Formula; Space group; System; Theory; Remark; Surface energy [J/m2]; experiment
TaPbS2; P63/mmc; (11-20)-oriented surface, film 8.4 angstroms in thickness; PBEsol; doubtful: it includes the strain energy of another functional's geometry; 1.25; -
cuprite (red copper oxide); -; (111)-oriented surface, film 4.9 angstroms in thickness; PET-OMat-S (machine-learned potential); -; 0.81; -
InGaAs2; P3m1; (11-20)-oriented surface, film 6.2 angstroms in thickness; PBEsol; -; 0.53; -
elemental potassium; Im-3m; (111)-oriented surface, film 7.6 angstroms in thickness; PET-OMAD-S (machine-learned potential); -; 0.11; K (bcc, Im-3m): mean surface energy 0.149 J/m²
ruthenium ditelluride; Pa-3; (001)-oriented surface, film 12.9 angstroms in thickness; PBEsol; doubtful: it includes the strain energy of another functional's geometry; 1.01; -
CaFI; P63/mmc; (11-20)-oriented surface, film 5.5 angstroms in thickness; r2SCAN+D3(BJ); doubtful: it includes the strain energy of another functional's geometry; 0.19; -
In2AlP2Sb; Imm2; (010)-oriented surface, film 6.3 angstroms in thickness; PBEsol; -; 0.70; -
V2WC3; P-62c; (10-10)-oriented surface, film 4.3 angstroms in thickness; PBEsol; -; 3.39; -
gallium monophosphide; -; (110)-oriented surface, film 9.6 angstroms in thickness; r2SCAN; doubtful: it includes the strain energy of another functional's geometry; 0.91; surface energy 1.9 J/m² (zinc-blende, (110) face)
In2NP; P3m1; (11-20)-oriented surface, film 7.6 angstroms in thickness; PET-OMat-S (machine-learned potential); -; 0.40; -
PdNiGeSi; Pmc21; (010)-oriented surface, film 11.9 angstroms in thickness; PET-OMat-S (machine-learned potential); -; 1.35; -
InAlN2; I-42d; (110)-oriented surface, film 5.0 angstroms in thickness; PET-OMAD-S (machine-learned potential); -; 1.90; -
HfTiSi4; F222; (110)-oriented surface, film 6.3 angstroms in thickness; PET-MAD-S 1.6 (machine-learned potential); -; 2.29; -
rock salt hafnium(III) nitride; -; (001)-oriented surface, film 18.2 angstroms in thickness; r2SCAN+SOC; doubtful: it includes the strain energy of another functional's geometry; 1.65; -
zinc telluride; -; (110)-oriented surface, film 13.1 angstroms in thickness; PBEsol; doubtful: it includes the strain energy of another functional's geometry; 0.34; surface energy 0.56 J/m² ((110) face, fracture energy, fracture experiments)
Mo6C5; C2/m; (110)-oriented surface, film 13.2 angstroms in thickness; PBEsol; -; 2.12; -
Ti3Sn2Sb2; C2/m; (001)-oriented surface, film 10.7 angstroms in thickness; PBE; -; 0.56; -
HfSnO4; I41/amd; (101) surface, 9.7 Å film; PBE; -; 0.90; -
In2GaAl2As5; R3m; (11-20) surface, 4.2 Å film; PBE; -; 0.42; -
orthorhombic InS; Pnnm; (001) surface, 7.9 Å film; LDA; doubtful: it includes the strain energy of another functional's geometry; 0.53; -
Zr2Ni; I4/mcm; (101) surface, 10.0 Å film; PBE; doubtful: it includes the strain energy of another functional's geometry; 1.92; -
L12 Ni3Mn; Pm-3m; (111)-oriented surface, film 6.1 angstroms in thickness; PW91; doubtful: it includes the strain energy of another functional's geometry; 2.39; -
rock salt zinc monoxide; -; (110)-oriented surface, film 4.5 angstroms in thickness; PBE; doubtful: it includes the strain energy of another functional's geometry; 1.48; -
LiRuGa2; Fm-3m; (110)-oriented surface, film 10.7 angstroms in thickness; PBE; -; 0.97; -